Computed values

MoNbCu3Al3 (space group P4mm) by GGA-PBEsol -> electron-phonon resistivity at 300 K 64 μΩ cm
tetragonal LiAu5Al intermetallic (space group P4/mmm) by r²SCAN -> electron-phonon resistivity at 300 K 9 μΩ cm
trigonal Zr3NbSi2C2 (space group P3m1) by GGA-PBEsol -> electron-phonon resistivity at 300 K 46 μΩ cm
rhombohedral Ta2CAs (space group R3m) by GGA-PBEsol -> electron-phonon resistivity at 300 K 20 μΩ cm